DFT results

KTiO(AsO4) (space group Pna21) / r²SCAN+D3 / clamped-ion dielectric permittivity ε(∞) 3.52